We ran transition-state theory on r²SCAN+rVV10 on the reaction 4 PC8H18O3* → P2C16H34O5* + PC8H19O3* + PC8H17O3* + H2O* at a full inhibitor layer of octylphosphonic acid (bound by OctPO3H2 → PC8H18O3* + ½ H2; 5.0 per nm²) on clean TiN(100) surface (1.78 nm² supercell) (remark: this method missed its lab check on layers' densities and losses; a higher saddle may lie on the way; other bonds change too; the products may lie far above their lowest places; the saddle may be that of another motion; with estimated vibrations) and found that its log10 of the reverse rate constant in s⁻¹ (250 °C) is 6.1.
We ran rev-vdW-DF2//r²SCAN+rVV10 on the reaction N-H* + Ni(dmap)2 → N-Ni(dmap)* + Hdmap (Ni(dmap)2 = bis(1-dimethylamino-2-propoxo)nickel) on amorphous Si₃N₄ film surface with NH₂ and NH site densities of 4.3 and 4.3 nm⁻², respectively (2.33 nm² supercell) (remark: r2SCAN+rVV10 missed its lab check on barriers; a structure isn't fully relaxed; its edge-sharing tetrahedra may be unusually reactive; its electronic state is in doubt; one patch of a glass that a learned potential made; the slab has a lower form) and found that its transition-state energy (relative to the separated reactants) is 0.14 eV.
We ran transition-state theory on optB88-vdW//r²SCAN+rVV10 on the reaction O-[C3H9Si]* + NiCp2 → O-Ni(C5H5)* + [C3H9Si]C5H5 (NiCp2 = bis(cyclopentadienyl)nickel) at a full inhibitor layer of (dimethylamino)trimethylsilane (bound by SiMe3(NMe2) + H* → SiC3H9* + C2H7N; 0.7 per nm²) on methylated a-SiO₂ (SiOCH model) with 2.8 Si-CH₃ and 1.4 OH per nm² (surface cell area 1.45 nm², p = 10 Pa) (remark: not checked against measurements; an unconfirmed saddle; its electronic state is in doubt; one patch of a glass that a learned potential made; the slab may have a lower form; with estimated vibrations) and found that its log10 of the rate constant of the reaction from the adsorbed state in s⁻¹ (250 °C) is -13.7.
We ran rev-vdW-DF2//r²SCAN+rVV10 on dimethylbis(methylcyclopentadienyl)hafnium adsorbed on a full inhibitor layer of acetylacetone (enol) (bound by Hacac + OH* → C5H7O2* + H2O; 3.3 per nm²), less one molecule per cell, on a-HfO₂ slab with 6.7 surface OH per nm² (1.19 nm² supercell) (remark: not checked against measurements; one patch of a glass that a learned potential made) and found that its molecular adsorption energy (negative if bound) is -0.63 eV.
We ran transition-state theory on rev-vdW-DF2//r²SCAN+rVV10 on the reaction MoCl5 → MoCl4* + Cl* at a full inhibitor layer of butanal (bound by butanal → C4H7O* + ½ H2; 4.0 per nm²), less one molecule per cell, on clean (110) surface of tungsten (surface cell area 1.48 nm², p = 10 Pa) (remark: not checked against measurements; other bonds change too; the inhibitors move aside, over an unknown barrier; with estimated vibrations) and found that its Arrhenius activation energy of the reaction from the adsorbed state (400 °C) is 0.85 eV, its log10 of the rate constant of the reaction from the adsorbed state in s⁻¹ (400 °C) is 6.9, its log10 of the reverse rate constant in s⁻¹ (400 °C) is 12.6 and its log10 of the forward rate per site in s⁻¹, ignoring the reverse reaction (400 °C) is 4.1.
When the reaction TiBr4 → TiBr3* + Br* at a full inhibitor layer of aniline (bound by aniline → C6H6N* + ½ H2; 5.4 per nm²) on bare Cu(111) (1.48 nm² cell, gas at 10 Pa) is calculated with transition-state theory on optB88-vdW//r²SCAN+rVV10 (remark: not checked against measurements; a surface atom is drawn up, over an unknown barrier; from a constrained structure, not a true saddle; includes a rearrangement of the surface; the inhibitors move aside, over an unknown barrier; the top may be a constrained point on the way into the layer; the top of the way in, as none of the reaction's own was located; with estimated vibrations), the log10 of the reverse rate constant in s⁻¹ (400 °C) is -6.6.
We ran rev-vdW-DF2//r²SCAN+rVV10 on the reaction Hf(MeCp)2Me2 → C14H19Hf* + H* (by C-H scission; Hf(MeCp)2Me2 = dimethylbis(methylcyclopentadienyl)hafnium) at a full inhibitor layer of butanethiol (bound by BuSH → C4H9S* + ½ H2; 5.7 per nm²) on clean (0001) surface of ruthenium (1.57 nm² supercell) (remark: not checked against measurements; from a constrained structure, not a true saddle) and found that its transition-state energy (relative to the separated reactants) is 5.71 eV, its activation barrier (from the adsorbed state) is 6.22 eV and its shift of the transition-state energy by the inhibitor (inhibited less uninhibited surface, each at its best site) is 7.81 eV.
When the reaction hexyne → C6H9* + H* (by C-H scission, with the H going to the surface's N; hexyne = 3-hexyne) on bare cubic TaN(100), distorted (surface cell area 1.54 nm², p = 10 Pa) is calculated with transition-state theory on rev-vdW-DF2//r²SCAN+rVV10 (remark: this method missed its lab check on sticking probabilities; a structure isn't fully relaxed; its electronic state is in doubt; other bonds change too; the ideal slab's distortion is peculiar to this cell; the product can fall back, so it assumes a further step that takes 1 s; with estimated vibrations), the log10 of the net rate per site in s⁻¹, ignoring competing reactions (150 °C) is -3.9, the log10 of the net rate per site in s⁻¹, ignoring competing reactions (250 °C) is -3.2, the log10 of the net rate per site in s⁻¹, ignoring competing reactions (350 °C) is -2.9 and the log10 of the net rate per site in s⁻¹, ignoring competing reactions (450 °C) is -2.9.
We ran rev-vdW-DF2//r²SCAN+rVV10 on the reaction RuCp2 → C10H9Ru* + H* (by C-H scission; RuCp2 = bis(cyclopentadienyl)ruthenium) on bare NiSi(010), in the setting Pnma, whose b is the shortest axis (1.13 nm² cell) (remark: not checked against measurements; the slab has a lower form) and found that its reaction energy (from the separated reactants to the adsorbed products) is -1.38 eV.
We ran optB88-vdW//r²SCAN+rVV10 on the reaction O-H* + Ru(tmm)(CO)3 → O-Ru(CO)3(tmm·H)* (Ru(tmm)(CO)3 = tricarbonyl(trimethylenemethane)ruthenium) at a full inhibitor layer of butylphosphonic acid (bound by BuPO3H2 + OH* → PC4H10O3* + H2O; 3.4 per nm²), less one molecule per cell, on amorphous MoO₃ with 4.1 OH/nm² (model of the native oxide on Mo) (1.46 nm² supercell) (remark: not checked against measurements; one patch of a glass that a learned potential made; the reference layer relaxed to a lower form) and found that its reaction energy (from the separated reactants to the adsorbed products) is 0.61 eV.
When the reaction O-H* + MoO2Cl2 → O-MoO2Cl* + HCl at a full inhibitor layer of octylphosphonic acid (bound by OctPO3H2 → OctPO3H2*; 4.5 per nm²) on amorphous Al2O3 with 7.2 OH per nm² (1.11 nm² cell) is calculated with HSE06-D3(BJ)//r²SCAN+rVV10 (remark: not checked against measurements; an unconfirmed saddle; one patch of a glass that a learned potential made; the reference layer relaxed to a lower form; the slab has a lower form), the transition-state energy (relative to the separated reactants) is 1.74 eV and the activation barrier (from the adsorbed state) is 2.24 eV.